Computed values

Crystal	Symmetry	System	Method	Remark	Result
wurtzite GaN	P63mc, hexagonal	Fe replacing Ga (FeGa), in its lowest form at each charge	DFT-HSE06	not checked against measurements	lowest principal value of the elastic dipole (positive if it expands the crystal) (charge -1, Fermi level at the valence band top) 2.6 eV; middle principal value of the elastic dipole (positive if it expands the crystal) (charge -1, Fermi level at the valence band top) 3.6 eV; highest principal value of the elastic dipole (positive if it expands the crystal) (charge -1, Fermi level at the valence band top) 5.2 eV
CHCHCHCCH* dissociation to CHCHCCH* and CH* on the mixed Ni/Si termination of NiSi(010) (b < a < c setting)	-	-	rev-vdW-DF2	-	C-C distance in the transition state (breaking bond) 2.21 Å; magnitude of the transition state's imaginary frequency (rigid slab) 404 cm-1; net Bader charge on the adsorbate in the transition state -3.01 e; zero-point correction to the forward barrier -0.11 eV
clean W(110)	-	reaction MoCl5 → MoCl4* + Cl* at a full inhibitor layer of 1-hexene (bound by BuCHCH2 → C6H11* + ½ H2; 3.4 per nm²), less one molecule per cell,, 1.48 nm² cell	r2SCAN+rVV10	an unconfirmed saddle; the inhibitors move aside, over an unknown barrier	reacting Mo-Cl distance at the transition state 3.58 Å; reacting Mo-W distance at the transition state 3.01 Å; reacting Cl-W distance at the transition state 2.90 Å
CsCl-type CdY	-	r2SCAN structure	PBEsol + Boltzmann transport with a constant mean free path	the same calculation in r2SCAN missed its lab check	ordinary weak-field Hall coefficient at 295 K (negative if electron-like) 1.63 ×10⁻¹⁰ m³/C
In-Ga-Zn oxide (amorphous, 1:4:1 metal atomic ratio)	-	Ga atom (neighbours O at 1.84, 1.84, 1.89 and 2.08 Å; nearest metal Ga at 2.89 Å; 2.14 Å from the defect) at an O vacancy (charge +1; the missing O was bonded to 1 In, 1 Ga and 1 Zn; nearest metals In at 2.0 Å, Ga at 2.1 Å, Zn at 2.2 Å, Ga at 3.3 Å and Ga at 3.7 Å)	HSE06 on r2SCAN geometries	not checked against measurements; a learned potential made the glass; this method's Ga and In couplings were 30 to 70% too small in two measured radicals; the isotropic part lacks core polarization; this form is never the stable one in HSE06	isotropic ⁶⁹Ga hyperfine coupling 138 MHz; principal ⁶⁹Ga hyperfine value (smallest in size) 126 MHz; principal ⁶⁹Ga hyperfine value (middle in size) 127 MHz; principal ⁶⁹Ga hyperfine value (largest in size) 161 MHz
amorphous Si3N4, surface groups: 4.3 NH2/nm² + 4.3 NH/nm²	-	reaction [C5H7O2]* + Ru(EtCp)2 → EtCp* + [C5H7O2]Ru(EtCp) (Ru(EtCp)2 = bis(ethylcyclopentadienyl)ruthenium) at a full inhibitor layer of acetylacetone (enol) (bound by Hacac + NH2* → C5H7O2* + NH3; 3.4 per nm²), less one molecule per cell,, 1.16 nm² cell, gas at 10 Pa	transition-state theory on HSE06-D3(BJ)//r2SCAN+rVV10	not checked against measurements; from a constrained structure, not a true saddle; its edge-sharing tetrahedra may be unusually reactive; one patch of a glass that a learned potential made; the final products' energy is unknown; the slab has a lower form; with estimated vibrations	log10 of the net rate per site in s⁻¹, ignoring competing reactions (150 °C) -74.6; log10 of the net rate per site in s⁻¹, ignoring competing reactions (250 °C) -60.6; log10 of the net rate per site in s⁻¹, ignoring competing reactions (350 °C) -51.1
gas-phase dissociation Hf(MeCp)(NMe2)2 → Hf(NMe2)2 + MeCp	-	-	r2SCAN-D4//ωB97X-D3(BJ)	not checked against measurements	bond dissociation energy at 0 K 4.30 eV
Pb2ZrTiO6	R3m	interstitial Mo	DFT-HSE06	a lower state may be missing; less sure for a partly filled d or f shell; the host's gap is unsure; this method missed its lab check	transition level above valence band (+4/+3) 1.97 eV; transition level below conduction band (+4/+3) 1.96 eV; transition level above valence band (+3/+2) 2.53 eV; transition level below conduction band (+3/+2) 1.40 eV; transition level above valence band (+2/+1) 2.78 eV; transition level below conduction band (+2/+1) 1.15 eV
HF attack on a Si(CH3)(OH)2-NHSiH3 cluster representing SiCN with Si–N bond rupture in aqueous medium	-	3 further explicit waters, etchant at 1 mol/L, associative path	ωB97M-V/SMD//B3LYP-D4	this method missed its lab check; the change with temperature is unreliable; ωB97M-V's Si-N barriers are far below those from measured etch rates	Gibbs energy barrier at 80 °C (largest rise from the reactants or any minimum reached first) 59.3 kJ/mol; log10 of the Eyring rate per bond in s⁻¹ (80 °C, 1 mol/L of etchant) 4.1
isolated Bi atom on substrate-free 1H-WS2 single layer with a through-thickness S divacancy, one S atom missing from each face at the same lateral site	-	-	HSE06+rVV10 on r2SCAN+rVV10 geometries	the same calculation in r2SCAN+rVV10 missed its lab check	energy relative to the free atom (at the transition state for passing through) 2.17 eV; energy relative to an adatom on the pristine sheet (at the transition state for passing through) 2.48 eV
reactant complex of the gas-phase oxidative addition Ru(tmm)(CO)2 + SiH2Cl2 → Ru(SiH2Cl)(tmm)Cl(CO)2	-	singlet; tmm: trimethylenemethane	ωB97X-D3(BJ)	-	Si-Cl distance (bond that the reaction breaks) 2.07 Å; Si-Cl Mayer bond order (bond that the reaction breaks) 1.14; Ru-Si distance (bond that the reaction forms) 2.38 Å; Ru-Si Mayer bond order (bond that the reaction forms) 0.69; Ru-Cl distance (bond that the reaction forms) 3.77 Å; Ru-Cl Mayer bond order (bond that the reaction forms) 0.03
Ti(cyclo[CCHCHCHCHCH]) adsorbed on Si-terminated C49-TiSi2(021) (axes a < c < b)	-	-	r2SCAN+rVV10//rev-vdW-DF2	the same calculation in rev-vdW-DF2 missed its lab check	formation energy (against Ti(s), CH4(g) and H2(g)) 5.21 eV